orthorhombic Hf₀.₅Zr₀.₅O₂ (space group Pbca, antipolar), in-plane lattice fixed to the polar phase's (011) plane at +2% biaxial strain, most stable orientation of this phase, one Hf₁₆Zr₁₆O₆₄ special quasirandom structure by r²SCAN+rVV10 -> average QTAIM atomic charge of Hf 2.73 e, average QTAIM atomic charge of Zr 2.69 e, average QTAIM atomic charge of O -1.36 e